In experiments on WO3 (P21/c), the refractive index is 2.3. WO3 (P6/mmm, hexagonal) was studied in PBEsol, where its reflectance at 589 nm equals 30.83 %, its refractive index at 589 nm equals 3.279, its extinction coefficient at 589 nm equals 0.808, its refractive index at 193 nm equals 1.708 and its extinction coefficient at 193 nm equals 1.044.